Calculated properties

W (110), bare, SiH2I2 adsorbed, surface cell area 1.13 nm²
functional: r²SCAN+rVV10
remark: a lower, reacted state exists
nearest-neighbor distance from the molecule's Si to surface W: 2.47 Å
nearest-neighbor distance from the molecule's H to surface W: 1.85 Å
nearest-neighbor distance from the molecule's I to surface W: 2.98 Å
maximum relative elongation of the molecule's Si–H bonds on adsorption: 15 %
adsorbate net charge from Bader analysis: -0.83 e